With GGA-PBEsol, we obtain for orthorhombic TaIrZn in No. 44 (using the TaIrAu cell parameters) (remark: without LO-TO splitting) a highest zone-center phonon frequency of 195 cm-1.
Calculations on tetragonal Ag₂CdGeS₄ in No. 121 (using the Ag₂CdSnS₄ cell parameters) with r²SCAN (remark: without LO-TO splitting) yield a highest zone-center phonon frequency of 341 cm-1.
With PET-OMat-S (machine-learned potential), we obtain for tetragonal BaYSb in No. 129 (remark: without LO-TO splitting) a highest zone-center phonon frequency of 164 cm-1.
With HSE, we obtain for MgCd2Zn4O7 in Cm (remark: without LO-TO splitting) a highest zone-center phonon frequency of 564 cm-1.
With optPBE-vdW, we obtain for SrSbAsO6 in P312 (remark: without LO-TO splitting) a highest zone-center phonon frequency of 663 cm-1.
Calculations on orthorhombic CdZnHg₂STe₃ in No. 38 (-2.4% equibiaxial strain in (001), other strain components zero) with GGA-PBEsol (remark: without LO-TO splitting) yield a highest zone-center phonon frequency of 256 cm-1.
With r²SCAN, we obtain for trigonal SrMgCo₂Si₂ in No. 164 (remark: without LO-TO splitting) a highest zone-center phonon frequency of 388 cm-1.
With PET-MAD-S 1.6 (machine-learned potential), we obtain for Cu2ZnI4 in I-42m (remark: without LO-TO splitting) a highest zone-center phonon frequency of 177 cm-1.